[r2SCAN on HSE06 geometries] α-GaN, Sc–Ca complex (Sc_{Ga}–Ca_{Ga}), charge 0, spin 1/2, about C1 symmetry, nucleus: Ga with 4 N at 1.92 to 1.96 Å, 1.96 Å from the atom with the most spin, the lower in isotropic coupling's size of 2 such: ⁶⁹Ga quadrupolar coupling constant CQ = 18.8 MHz, net unpaired spin inside the atomic Voronoi polyhedron = -0.008 electrons